{"compound": "Ba2Pd12Bi7 intermetallic", "space_group": "P-3", "method": "DFT-r2SCAN", "n(Bi 6p) per atom summed over filled states": 3.4, "occupied Bi 6p band center relative to the Fermi level [eV]": -3.24}
{"compound": "C14H17Cl3CuN2O2", "space_group": "P-1", "method": "r2SCAN+rVV10", "n(C 2p) per atom summed over filled states": 2.7, "centroid of the occupied C 2p PDOS (E_VBM = 0) [eV]": -5.23, "n(O 2p) per atom summed over filled states": 4.7, "centroid of the occupied O 2p PDOS (E_VBM = 0) [eV]": -4.78, "n(Cl 3p) per atom summed over filled states": 5.1, "centroid of the occupied Cl 3p PDOS (E_VBM = 0) [eV]": -4.01}
{"compound": "Ni3FeSe8 (nickel iron selenide)", "space_group": "C2/m", "method": "r2SCAN+rVV10", "n(Ni 3d) per atom summed over filled states": 8.6, "occupied Ni 3d band center relative to the Fermi level [eV]": -2.84, "n(Fe 3d) per atom summed over filled states": 6.6, "occupied Fe 3d band center relative to the Fermi level [eV]": -2.68, "n(Se 4p) per atom summed over filled states": 4.3, "occupied Se 4p band center relative to the Fermi level [eV]": -3.69}
{"compound": "Ni2GaP", "space_group": "P21/c", "method": "DFT-r2SCAN", "n(P 3p) per atom summed over filled states": 3.6, "occupied P 3p band center relative to the Fermi level [eV]": -5.26}
{"compound": "KNaPb2Br6 (potassium sodium lead bromide)", "space_group": "R3", "method": "r2SCAN+rVV10", "n(K 3p) per atom summed over filled states": 6.0, "centroid of the occupied K 3p PDOS (E_VBM = 0) [eV]": -12.49, "n(Pb 6s) per atom summed over filled states": 2.0, "centroid of the occupied Pb 6s PDOS (E_VBM = 0) [eV]": -6.71, "n(Pb 6p) per atom summed over filled states": 1.4, "n(Br 4p) per atom summed over filled states": 5.5}
{"compound": "Ba2Sr2BiSbO", "space_group": "I4mm", "method": "r2SCAN+rVV10", "n(Sb 5s) per atom summed over filled states": 1.8, "centroid of the occupied Sb 5s PDOS (E_VBM = 0) [eV]": -8.02, "n(Sb 5p) per atom summed over filled states": 4.9, "centroid of the occupied Sb 5p PDOS (E_VBM = 0) [eV]": -1.17, "n(O 2p) per atom summed over filled states": 5.4, "centroid of the occupied O 2p PDOS (E_VBM = 0) [eV]": -3.00}
{"compound": "LaIrIn4Ga intermetallic", "space_group": "P4/mmm", "method": "DFT-r2SCAN", "n(In 5s) per atom summed over filled states": 1.1, "occupied In 5s band center relative to the Fermi level [eV]": -5.75, "n(In 5p) per atom summed over filled states": 1.8, "occupied In 5p band center relative to the Fermi level [eV]": -3.32, "n(Ga 4s) per atom summed over filled states": 1.2, "occupied Ga 4s band center relative to the Fermi level [eV]": -5.79}
{"compound": "BiCuW2O8", "space_group": "P-1", "method": "DFT-r2SCAN", "n(W 5d) per atom summed over filled states": 3.1, "centroid of the occupied W 5d PDOS (E_VBM = 0) [eV]": -6.31, "n(O 2p) per atom summed over filled states": 4.9, "centroid of the occupied O 2p PDOS (E_VBM = 0) [eV]": -4.86}
{"compound": "KNaReH9", "space_group": "Pnma", "method": "DFT-r2SCAN", "n(K 3p) per atom summed over filled states": 6.0, "centroid of the occupied K 3p PDOS (E_VBM = 0) [eV]": -11.10, "n(Re 5d) per atom summed over filled states": 6.1, "centroid of the occupied Re 5d PDOS (E_VBM = 0) [eV]": -1.16, "n(H 1s) per atom summed over filled states": 1.2, "centroid of the occupied H 1s PDOS (E_VBM = 0) [eV]": -1.18}
{"compound": "fresnoite-type Ba2VSi2O8", "method": "r2SCAN+U", "n(Ba 5p) per atom summed over filled states": 5.9, "centroid of the occupied Ba 5p PDOS (E_VBM = 0) [eV]": -11.80, "n(V 3d) per atom summed over filled states": 3.0, "centroid of the occupied V 3d PDOS (E_VBM = 0) [eV]": -3.57, "n(Si 3p) per atom summed over filled states": 0.9, "centroid of the occupied Si 3p PDOS (E_VBM = 0) [eV]": -5.45}
{"compound": "LuCoSn intermetallic", "space_group": "Pnma", "method": "DFT-r2SCAN", "n(Lu 5d) per atom summed over filled states": 2.3, "occupied Lu 5d band center relative to the Fermi level [eV]": -2.47, "n(Lu 4f) per atom summed over filled states": 14, "occupied Lu 4f band center relative to the Fermi level [eV]": -4.93, "n(Co 3d) per atom summed over filled states": 7.8, "occupied Co 3d band center relative to the Fermi level [eV]": -2.08}
{"compound": "Ra3MnTa2O9 (radium manganese tantalum oxide)", "space_group": "P-3m1", "method": "r2SCAN+U", "n(Mn 3d) per atom summed over filled states": 5.2, "centroid of the occupied Mn 3d PDOS (E_VBM = 0) [eV]": -2.17, "n(Ta 5d) per atom summed over filled states": 2.4, "centroid of the occupied Ta 5d PDOS (E_VBM = 0) [eV]": -4.05, "n(O 2p) per atom summed over filled states": 5.1, "centroid of the occupied O 2p PDOS (E_VBM = 0) [eV]": -2.71}
{"compound": "CaYPdZn", "space_group": "Amm2", "method": "DFT-r2SCAN", "n(Y 4d) per atom summed over filled states": 2.1, "occupied Y 4d band center relative to the Fermi level [eV]": -1.87, "n(Pd 4d) per atom summed over filled states": 9.5, "occupied Pd 4d band center relative to the Fermi level [eV]": -3.35, "n(Zn 3d) per atom summed over filled states": 10, "occupied Zn 3d band center relative to the Fermi level [eV]": -7.47}
{"compound": "IrTe2Br", "space_group": "R3m", "method": "r2SCAN+rVV10", "n(Br 4p) per atom summed over filled states": 5.3, "centroid of the occupied Br 4p PDOS (E_VBM = 0) [eV]": -2.85}
{"compound": "InBO2", "space_group": "P41", "method": "DFT-r2SCAN", "n(O 2p) per atom summed over filled states": 4.9, "centroid of the occupied O 2p PDOS (E_VBM = 0) [eV]": -5.08}
{"compound": "CaBi2NpO8", "space_group": "Cmmm", "method": "DFT-r2SCAN", "n(Bi 6s) per atom summed over filled states": 1.5, "occupied Bi 6s band center relative to the Fermi level [eV]": -9.03, "n(Bi 6p) per atom summed over filled states": 1.1, "occupied Bi 6p band center relative to the Fermi level [eV]": -4.90, "n(Np 6d) per atom summed over filled states": 1.6, "occupied Np 6d band center relative to the Fermi level [eV]": -4.36}